DFT results

gaseous LaH(NEtMe)2, name: bis(ethylmethylamido)hydridolanthanum / ωB97M-V//ωB97X-D3(BJ) / N 2p share of the orbital emptied by vertical ionization: 71 % / H 1s share of the orbital emptied by vertical ionization: 13 % / La 5d share of the orbital emptied by vertical ionization: 7 % / C 2p share of the orbital emptied by vertical ionization: 5 % / root-mean-square radius of the orbital emptied by vertical ionization: 1.8 Å